First-principles data

crystal  symmetry  method  result
BaBeP2O7  P-1, no. 2  r²SCAN+SOC  spin splitting of the valence band 0.00 meV; spin-splitting coefficient αVB 0.00 eV Å; conduction-electron spin splitting 0.00 meV; spin-splitting strength α in the conduction band 0.00 eV Å
LaScMgIn  F-43m, no. 216  DFT-r2SCAN  DOS at EF 0.76 per eV per atom
Li2PuMo2O10  P-1, no. 2  DFT-r2SCAN  electron DOS effective mass 11 m_0; effective density of states at the conduction band edge at 300 K 9.4e+20 per cm³; CB1–CB2 separation within the CBM spin channel 0.11 eV; opposite-spin CB edge relative to the overall CB minimum 0.31 eV; hole effective mass 35 m_0; density of states effective mass of holes 15 m_0
Pt2Ag2Au3  C2/m  DFT-r2SCAN  avg. Bader vol. (Pt) 17.1 Å³; avg. Bader vol. (Ag) 14.9 Å³; avg. Bader vol. (Au) 17.7 Å³